Computed values

YMn4Al8 (I4/mmm), (110) surface, top layer 2 Al, then 2 Al and YMn2 by r2SCAN → vacuum work function 4.38 eV
Hf3TiSi4 (Pm), (012) surface, top layer 2 Si, then 2 Hf by r2SCAN → vacuum work function 4.19 eV
antiperovskite Yb3SnO, (100) surface, top layer YbSn, then Yb2O by r2SCAN → vacuum work function 3.31 eV
L12 Fe3Ga, (110) surface, top layer FeGa, then 2 Fe by r2SCAN → vacuum work function 4.21 eV
Sc11Si10 (I4/mmm), (110) surface, top layer Sc4Si8, then Si by r2SCAN → vacuum work function 4.06 eV
L12 CrPt3 (Pm-3m), (111) surface, top layer CrPt3, then CrPt3 by r2SCAN → vacuum work function 5.23 eV
CaPtGa2 (Cmcm), (021) surface, top layer Ca, then Ga by r2SCAN → vacuum work function 3.30 eV
HfNi5 (F-43m), (110) surface, ending in 2 Ni over HfNi3 by r2SCAN → vacuum work function 4.24 eV
Mn2FeGe3 (Cmmm), (110) surface, top layer MnGe, then Ge by r2SCAN → vacuum work function 4.26 eV
Sr5Rh14B10 (Fmmm), (001) surface, top layer half a plane of Rh, then Sr by r2SCAN → vacuum work function 3.16 eV
C15 ZrFe2 (Fd-3m), (111) surface, top layer Zr, then Fe by r2SCAN → vacuum work function 3.67 eV
TmCuAs2 (P4/nmm), (001) surface, top layer half a plane of As, then Tm by r2SCAN → vacuum work function 5.10 eV
AuTe2Cl (Cmcm), (021) surface, top layer Cl, then Te by r²SCAN+rVV10 → vacuum work function 5.95 eV
CaIrO4 (P21), (11-1) surface, ending in half a plane of O over O, O and O by r2SCAN → vacuum work function 5.64 eV
Sc5Al (Cmmm), (001) surface, top layer Sc2Al, then 3 Sc by r2SCAN → vacuum work function 3.12 eV
HfNiPtCu (I-4m2), (101) surface, ending in half a plane of Ni over Hf by r2SCAN → vacuum work function 3.95 eV
half-Heusler TiIrSb (F-43m), (100) surface, top layer Ir, then TiSb by r2SCAN → vacuum work function 4.18 eV
K8Na3Tl13 (R-3m), (0001) surface, top layer 3 Na, then 3 Tl by r2SCAN → vacuum work function 2.32 eV
thiospinel nickel cobalt sulphide, (100) surface, top layer 2 S, then 2 Co by r2SCAN → vacuum work function 5.57 eV
Bi4Sb3Te (Pm), (10-1) surface, top layer BiSb2, then Bi by r²SCAN+rVV10 → vacuum work function 4.12 eV
β-Ti3Au (Pm-3n), (110) surface, ending in Au over Ti by r2SCAN → vacuum work function 4.13 eV
CaLa2Ag3 (P4/mmm), (100) surface, top layer half a plane of Ag, then CaLa2 by r2SCAN → vacuum work function 3.52 eV
Y2Zr3Zn2 (R3m), (01-12) surface, top layer Zr, then Zr and Zn by r2SCAN → vacuum work function 3.13 eV
TaPtAl (F-43m), (100) surface, top layer Pt, then TaAl by r2SCAN → vacuum work function 4.73 eV
Pd2Al (Pnma), (100) surface, ending in Pd over Pd and Al by r2SCAN → vacuum work function 4.29 eV
SrRhTeO6 (P312), (10-11) surface, top layer O, then O and Te by r2SCAN → vacuum work function 5.78 eV
YAuSn (P63mc), (10-12) surface, top layer Sn, then Y2Au by r2SCAN → vacuum work function 4.10 eV
Heusler Pd2MnAl, (111) surface, top layer Mn, then Pd by r2SCAN → vacuum work function 3.66 eV
HfNi4P2 (P42/mnm), (110) surface, ending in half a plane of Ni over Hf2P2 by r2SCAN → vacuum work function 4.39 eV
BaPt2Sb2 (C2/m), (001) surface, ending in Sb over 2 Pt by r2SCAN → vacuum work function 4.51 eV
HfBe (Cmcm), (001) surface, top layer HfBe, then HfBe by r2SCAN → vacuum work function 3.84 eV
ZnSnSbAs (R3m), (0001) surface, top layer Zn, then As by r²SCAN+rVV10 → vacuum work function 3.28 eV